First-principles data

SnGe2Se3 in #11 by HSE06 -> computed lowest direct band-gap energy E_dir 0.509 eV
Hf2TiW3C2 in P3m1, +2.25% biaxial strain in the (0001) plane by BLYP -> density of states within about 0.2 eV of the Fermi energy 1.003 states/eV per atom
TaMoAuAl5 in Pmm2, +1% biaxial strain in the (100) plane by r2SCAN -> density of states within about 0.2 eV of the Fermi energy 0.274 states/eV per atom, E_strained − E_unstrained 2.139 meV/atom, mean biaxial stress (tension positive) 2.192 GPa
Tl2ZnF4 in #139, (001) in-plane biaxial strain of -2% by HSEsol -> lowest photon energy hν with α ≥ 10 μm⁻¹ 4.872 eV, reflectance R at λ = 589 nm 9.304 %, refractive index at a wavelength of 589 nm 1.878, absorption index k at 589 nm 0.000, refractive index at a wavelength of 193 nm 1.814, absorption index k at 193 nm 1.119
FrKScAgCl6 in #216 by PBEsol -> lowest photon energy hν with α ≥ 10 μm⁻¹ 3.959 eV, reflectance R at λ = 589 nm 12.10 %, refractive index at a wavelength of 589 nm 2.067, absorption index k at 589 nm 0.000, refractive index at a wavelength of 193 nm 2.000, absorption index k at 193 nm 0.464
In3Al2B3P8 in #16, (010) in-plane biaxial strain of +1% by LDA -> average electron effective mass 0.56 m₀
ordered Hf0.75Ti0.25RhSi in #8 by PET-OMAD-S (machine-learned potential) -> polycrystalline shear modulus in the Voigt-Reuss-Hill approximation 85.45 GPa, modulus of elasticity (Hill average) 221.4 GPa, ω_max(Γ) of the simulation cell 404.3 1/cm, ΔE vs. Pm order 1.214 meV/atom, VRH Poisson's ratio 0.295, polycrystalline P-wave velocity 5.383 km/s
silicon diselenide in #164 by HSE06+D3(BJ) -> lowest photon energy hν with α ≥ 10 μm⁻¹ 2.576 eV, reflectance R at λ = 589 nm 28.34 %, refractive index at a wavelength of 589 nm 3.272, absorption index k at 589 nm 0.115, refractive index at a wavelength of 193 nm 2.895, absorption index k at 193 nm 2.775